Formula & Symmetry & Case & Theory & Density of states within about 0.2 eV of the Fermi level [states/eV per atom] & Drude plasma energy (mean over directions) [eV] & Resistivity times mean free path, ρλ (mean over directions) [10⁻¹⁶ Ω m²] \\
\hline
VMo & Cmm2 & on the lattice of NbMo & DFT (PBEsol) & 1.101 & 5.954 & 7.191 \\